Calculated properties

Within DFT-r2SCAN, SrRh2Sb2 (space group I4/mmm) is found to have a main component V$_{zz}$ of the EFG tensor at Sr of -2.06 ×10²¹ V/m², an EFG asymmetry (Sr) of 0.00, a size of the Sr NMR quadrupolar coupling C$_{Q}$ of 15.2 MHz, a highest Sr NQR frequency of 2.53 MHz, a main component V$_{zz}$ of the EFG tensor at Rh of -2.27 ×10²¹ V/m² and an EFG asymmetry (Rh) of 0.00.
Within DFT-r2SCAN, Ca$_{2}$Zn$_{2}$In$_{3}$ (space group Cmcm) is found to have a main component V$_{zz}$ of the EFG tensor at Zn of -2.80 ×10²¹ V/m², an EFG asymmetry (Zn) of 0.52, a size of the Zn NMR quadrupolar coupling C$_{Q}$ of 8.25 MHz and a highest Zn NQR frequency of 2.36 MHz.